Computed values

Formula	Space group	Theory	Result
TiCrNi14	P4/mmm	DFT (r2SCAN)	number of 3d electrons per titanium atom in filled states 3.0; band center ε_3d − E_F of occupied Ti states -2.90 eV; number of 3d electrons per chromium atom in filled states 5.1; band center ε_3d − E_F of occupied Cr states -2.60 eV; number of 3d electrons per nickel atom in filled states 8.8; band center ε_3d − E_F of occupied Ni states -2.28 eV
SrAu2Bi2	I4/mmm, no. 139	r2SCAN+rVV10	number of 5d electrons per gold atom in filled states 9.7; band center ε_5d − E_F of occupied Au states -4.51 eV; number of 6s electrons per bismuth atom in filled states 1.9; band center ε_6s − E_F of occupied Bi states -11.01 eV; number of 6p electrons per bismuth atom in filled states 3.5; band center ε_6p − E_F of occupied Bi states -3.21 eV
Mn2WO5	C2/c, no. 15	r2SCAN+U	number of 3d electrons per manganese atom in filled states 5.2; band center ε_3d − E_VBM of occupied Mn states -2.42 eV; number of 5d electrons per tungsten atom in filled states 3.0; band center ε_5d − E_VBM of occupied W states -5.56 eV; number of 2p electrons per oxygen atom in filled states 5.0; band center ε_2p − E_VBM of occupied O states -3.89 eV
LaLuS3	Cmcm, no. 63	DFT (r2SCAN)	number of 3p electrons per sulfur atom in filled states 4.7; band center ε_3p − E_VBM of occupied S states -2.23 eV
Ba4Fe2PtO10	Cmce, no. 64	r2SCAN+U	number of 2p electrons per oxygen atom in filled states 5.1; band center ε_2p − E_VBM of occupied O states -2.81 eV
TaRhGa	P63/mmc	DFT (r2SCAN)	number of 4p electrons per gallium atom in filled states 2.3; band center ε_4p − E_F of occupied Ga states -3.90 eV
Cs3LaPu2S6	C2/m	r2SCAN+rVV10	number of 5p electrons per cesium atom in filled states 5.9; band center ε_5p − E_VBM of occupied Cs states -9.26 eV; number of 5d electrons per lanthanum atom in filled states 1.7; number of 4f electrons per lanthanum atom in filled states 0.2; band center ε_4f − E_VBM of occupied La states -2.15 eV; number of 6d electrons per plutonium atom in filled states 2.0
Sc5Zn3	P4/mmm	DFT (r2SCAN)	number of 3d electrons per scandium atom in filled states 2.0; band center ε_3d − E_F of occupied Sc states -1.19 eV; number of 3d electrons per zinc atom in filled states 9.9; band center ε_3d − E_F of occupied Zn states -7.18 eV